{"formula": "hcp gold", "case": "under biaxial strain of +1.6% in the (11-20) plane", "xc": "DFT-r2SCAN", "average DOS within approximately ±0.2 eV of the Fermi level [states/eV per atom]": 0.282, "⟨v_F⟩ [10⁵ m/s]": 13.83}
{"formula": "cubic lead titanium oxide", "xc": "GLLB-SC", "remark": "doubtful", "m_e* [m_e]": 0.87}
{"formula": "2H-tungsten(IV) selenide", "sg": "P6_3/mmc", "case": "-3.6% uniaxial deformation along [0001]", "xc": "DFT (LDA)", "lowest zone-centre optic mode frequency (negative when imaginary) [1/cm]": 32.68}
{"formula": "Sb2WO6", "sg": "Aea2", "case": "+4.5% biaxial strain in the (010) plane", "xc": "DFT-PBEsol", "remark": "doubtful", "m_e* [m_e]": 1.13}
{"formula": "Ge3Si3N8", "sg": "P-6", "xc": "PBE0@PBE", "calculated bandgap energy [eV]": 5.5}
{"formula": "rhombohedral Co11 Ni6 Y2", "sg": "R-3m", "xc": "DFT-PBE", "maximum atom-resolved spin moment [Bohr magnetons]": 1.650}
{"formula": "rhombohedral Hf1 N8 Si5", "sg": "R-3m", "xc": "DFT-PBEsol", "Debye temperature from elastic wave velocities [K]": 922.2}
{"formula": "rhombohedral Al2 As2 Co1 Fe1", "sg": "R-3m", "case": "under biaxial strain of -1% in the (11-20) plane", "xc": "DFT-PBE", "calculated bandgap energy [eV]": 0.0}
{"formula": "tetragonal Hf1 O6 Pb2 Sn1", "sg": "I4/m", "case": "under biaxial strain of -0.8% in the (100) plane", "xc": "SevenNet-l3i5 (machine-learned potential)", "volume [Å^3/atom]": 14}
{"formula": "hexagonal ordered Ge0.75Si0.25", "sg": "P6_3mc", "case": "shear strain of +1.5% between the [0001] and [1-100] directions", "xc": "GFN1-xTB (tight binding)", "remark": "doubtful: the gap is so narrow that the bands may be crossed or inverted", "calculated minimum vertical band gap [eV]": 0.443}
{"formula": "tetragonal Ag1 Br1 Cl3 Li3", "sg": "I4mm", "case": "+2% uniaxial deformation along [110]", "xc": "DFT-PBE", "volume [Å^3/atom]": 20}
{"formula": "tetragonal Fe1 Li2 Mn1 O4", "sg": "I-4m2", "case": "+1% uniaxial deformation along [110]", "xc": "PET-OMat-S (machine-learned potential)", "volume [Å^3/atom]": 9}
{"formula": "trigonal Cl1 Sb1 Sn1", "sg": "P3m1", "xc": "PBE+D3(BJ)", "volume [Å^3/atom]": 30}
{"formula": "orthorhombic Al2 N1 P1", "sg": "Pmn2_1", "xc": "HSE03", "calculated minimum vertical band gap [eV]": 0.803}
{"formula": "orthorhombic ordered Si0.5Ge0.5", "sg": "Pmna", "case": "under biaxial strain of -1% in the (001) plane", "xc": "PET-MAD-S 1.6 (machine-learned potential)", "strain energy per atom [meV/atom]": 1.723, "average in-plane normal stress (+ tensile, − compressive) [GPa]": -1.331}
{"formula": "wurtzite AlSb", "sg": "P63mc", "xc": "SCAN", "Debye temperature from elastic wave velocities [K]": 295.4, "experiment": "AlSb (zincblende, F-43m): Debye temperature = 292 K (300 K)"}